Simulation summary

crystal	symmetry	method	remark	mixing enthalpy with respect to Cm Al2PSb and Cm In2PSb [meV atom⁻¹]
ordered Al0.5In0.5P0.5Sb0.5	Cm	BLYP	doubtful: it includes the strain energy of another functional's geometry	1.579
ordered Al0.75In0.25P0.5Sb0.5	Cm	HISS	doubtful: it includes the strain energy of another functional's geometry	15.85